Simulation summary

## cubic Heusler GaMn$_3$, +3% (111) biaxial strain
PBEsol results
electronic density of states near the Fermi level (within about 0.2 eV): 1.035 states/eV per atom
mean magnitude of the group velocity on the Fermi surface: 1.533 10⁵ m/s
maximum spin magnetic moment on a single atom: 2.834 Bohr magnetons
magnetocrystalline anisotropy K per atom (K > 0 for an easy axis): -0.014 meV/atom
K$_{MCA}$ (> 0 for an easy axis): -0.180 MJ/m³
orbital moment of the most magnetic element: 0.023 Bohr magnetons
experimental value: unstrained GaMn3 (D0_22, I4/mmm): ordered moment = 3.29 μB (for Mn, 2b site, total magnitude, tilted 21 deg from c-axis, neutron diffraction), magnetic anisotropy constant = 1 MJ/m³ (298 K)

## Cd$_2$SbCl (space group #160), in the unit cell of Cd$_2$AsCl
TPSS results
electronic density of states near the Fermi level (within about 0.2 eV): 0.188 states/eV per atom
mean magnitude of the group velocity on the Fermi surface: 4.977 10⁵ m/s